r2SCAN run on Re3Si (space group #223) finished: density of states N(E) averaged over approximately EF ± 0.2 eV = 0.877 states/eV per atom
PET-OMat-S (machine-learned potential) run on GaAl4N2P3 (space group #160) finished: mean atomic volume = 17 A^3/atom
rev-vdW-DF2 run on epsilon-TeI4 finished: mean atomic volume = 42 A^3/atom
r2SCAN run on ordered Zr2FePtSb0.5As1.5 (space group #5), (100)-plane biaxial strain: -1.5% finished: a-axis length = 13.53 Å, unit-cell parameter b = 6.003 Å, c lattice constant = 6.020 Å, density ρ = 9.177 g/cc, mean nearest-neighbor separation = 2.548 Å, shortest As–neighbor distance in the first coordination shell = 2.523 Å
r2SCAN run on Pb2CdSeO6 (space group #225) (remark: doubtful) finished: direction-averaged hole mass mh (harmonic mean) = 1.728 mₑ
PBEsol run on CdHg7Te8 (space group C2/m) finished: mean atomic volume = 27 A^3/atom
PET-OMAD-S (machine-learned potential) run on Si5S6 (space group #12), uniaxial [100] strain of -1.6% finished: E(ε) − E(0) = 1.068 meV per atom, uniaxial stress σ (positive in tension) = -1.253 GPa
PBEsol run on VPtAl (space group P63/mmc), spins ferromagnetic (remark: doubtful) finished: highest spin magnetic moment among all atomic sites = 0.134 Bohr magnetons
HSE06 run on Mg5Zr3 (space group #139), (001)-plane biaxial strain: -3% finished: calculated electronic band gap = 0.0 eV
r2SCAN+rVV10 run on ordered In0.25Ga0.75P (space group #156), (10-10)-plane biaxial strain: -3% finished: calculated direct band gap = 0.884 eV
r2SCAN run on ordered HgS0.5Se0.25Te0.25 (space group #156) finished: mean atomic volume = 29 A^3/atom
SevenNet-l3i5 (machine-learned potential) run on ordered Hf2CTe0.5Se0.5 (space group #187) finished: formation enthalpy = -1.0 eV atom⁻¹
optPBE-vdW run on La2NBi (space group #129) finished: mean atomic volume = 28 A^3/atom
TASK run on SeBr3 (space group #8) (remark: doubtful) finished: average electron effective mass = 1.92 mₑ
r2SCAN run on V2CrMo3Mn6 (space group #107), P = 1.5 GPa finished: density of states N(E) averaged over approximately EF ± 0.4 eV = 0.975 states/eV per atom
rev-vdW-DF2 run on N2SeS2O2 (space group #15) finished: direction-averaged hole mass mh (harmonic mean) = 1.200 mₑ